Computed values

Calculations on the (10-11) surface of Zn4In3AlP4Te4 in R3m with r2SCAN (remark: may be polar) yield a surface energy of 0.7 J/m².
Calculations on a (107) slab of ZrCd₂ in I4/mmm, No. 139 with PBEsol yield a surface energy of 1.3 J/m².
With r²SCAN+rVV10, we obtain for a (100) slab of yttrium disulfide in P4/nmm, No. 129 (remark: perhaps lowered by a distortion) a surface energy of 0.8 J/m².
Calculations on a (011̄2) slab of Cs₂GeH₃ in P3m1, No. 156 with r2SCAN yield a surface energy of 0.1 J/m².
With r2SCAN, we obtain for the (110) surface of Bi2CdO4 in P42/mbc a surface energy of 0.3 J/m².
With r2SCAN, we obtain for a (021) slab of Zr₃CdO in Cmcm, No. 63 a surface energy of 1.6 J/m².
With r2SCAN, we obtain for a (111) slab of AgAu₂Ge₂Si₃P₆ in I4̄2m, No. 121 (remark: may be polar) a surface energy of 1.0 J/m².
With r2SCAN, we obtain for a (101) slab of BaSi(PO₄)₂ in C2/m, No. 12 a surface energy of 0.8 J/m².
Calculations on a (101̄1) slab of LiSrAsO₄ in P31c, No. 159 with r2SCAN yield a surface energy of 0.7 J/m².
With r²SCAN+rVV10, we obtain for a (110) slab of xenon difluoride in I4/mmm, No. 139 a surface energy of 0.1 J/m².
With r2SCAN, we obtain for a (100) slab of ScGa₂RhO₆ in Cm, No. 8 a surface energy of 0.9 J/m².
With r2SCAN, we obtain for a (021) slab of Nd₃MoCr₂B₁₂ in C2/m, No. 12 a surface energy of 2.4 J/m².
With r²SCAN+rVV10, we obtain for a (100) slab of ordered RbBr₀.₅Cl₂.₅ in P2₁/m, No. 11 a surface energy of 0.2 J/m².
Calculations on a (100) slab of Rb₄Hf₄Ge₃O₁₆ in P4̄, No. 81 with r2SCAN (remark: perhaps lowered by a distortion) yield a surface energy of 0.6 J/m².
Calculations on a (110) slab of AlTa₃N₄ in Pm3̄m, No. 221 with r2SCAN (remark: perhaps lowered by a distortion) yield a surface energy of 0.4 J/m².
Calculations on the (01-11) surface of TbScSe2 in P-3m1 with r2SCAN yield a surface energy of 1.0 J/m².
With r2SCAN, we obtain for the (10-1) surface of La4TiV4O15 in C2/c a surface energy of 1.0 J/m².
Calculations on a (210) slab of FeSi-type PtGa with r2SCAN yield a surface energy of 1.3 J/m².
With r2SCAN, we obtain for the (110) surface of Mn2Si in P4/nmm a surface energy of 1.8 J/m².
With r2SCAN, we obtain for the (101) surface of TaNiB2 in Pnma (no spin) a surface energy of 3.1 J/m².
With r2SCAN, we obtain for a (101̄1) slab of yttrium titanium tantalate in P312, No. 149 a surface energy of 0.9 J/m².
Calculations on a (010) slab of ScAl₃O₆ in Cm, No. 8 with r2SCAN yield a surface energy of 2.0 J/m².
With r²SCAN+rVV10, we obtain for a (010) slab of Li₃GaGe₂ in Cmcm, No. 63 a surface energy of 0.6 J/m².
Calculations on the (11-20) surface of Ba3N in P63/mcm with r²SCAN+rVV10 yield a surface energy of 0.3 J/m².
Calculations on a (001) slab of Ca122 in I4/mmm, No. 139 with r2SCAN yield a surface energy of 0.6 J/m².
Calculations on a (121̄) slab of CaNi₃O₅ in P2₁/m, No. 11 with r2SCAN yield a surface energy of 1.5 J/m².
Calculations on the (100) surface of Ta3Nb6H5O7 in P4/mmm with r2SCAN yield a surface energy of 1.6 J/m².
With r²SCAN+rVV10, we obtain for the (01-14) surface of NbMo2Tc3 in P-3m1 a surface energy of 3.2 J/m².
With r²SCAN+rVV10, we obtain for the (111) surface of Ag3TaTe4 in P-43m (remark: may be polar) a surface energy of 0.6 J/m².
Calculations on a (111) slab of HfZnGa₂ in P4/mmm, No. 123 with r2SCAN yield a surface energy of 1.2 J/m².
Calculations on a (112) slab of Mg₂CoGaGe₂ in P4̄m2, No. 115 (ISPIN = 1) with r2SCAN yield a surface energy of 0.9 J/m².
Calculations on a (001) slab of KSn₂Br₅ in I4/mcm, No. 140 with r²SCAN+rVV10 yield a surface energy of 0.2 J/m².